[vdW-DF2] orthorhombic NaCuTiS3 in No. 62, nickel on the copper site (Ni_Cu), site fraction 1/8: calculated gap between filled and empty levels = 0.000 eV